DFT (r2SCAN) predicts that the La-Y-Rh compound La2Y2Rh3 (space group I213) has a ρ of 7.46 g/cc, a formation energy ΔE_cp relative to the most competing phases of 10 meV atom⁻¹, a crystal binding energy relative to isolated atoms of 5.39 eV per atom and a DOS(E_F) of 0.55 per eV per atom.
DFT (r2SCAN) gives the zirconium silver oxide Zr4Ag2O (space group Fd-3m) a ρ of 7.82 g/cc, a formation energy ΔE_cp relative to the most competing phases of 50 meV atom⁻¹, a crystal binding energy relative to isolated atoms of 5.35 eV per atom and a DOS(E_F) of 0.57 per eV per atom.
DFT (r2SCAN) gives the Pt-Ag compound Pt3Ag5 (space group R-3m) a ρ of 14.33 g/cc, a formation energy ΔE_cp relative to the most competing phases of 16 meV atom⁻¹, a crystal binding energy relative to isolated atoms of 3.97 eV per atom and a DOS(E_F) of 0.40 per eV per atom.
DFT (r2SCAN) predicts that Ba2ReO5 (space group Pnma) has a ρ of 7.38 g/cc, a formation energy ΔE_cp relative to the most competing phases of 0 meV atom⁻¹ and a crystal binding energy relative to isolated atoms of 5.81 eV per atom.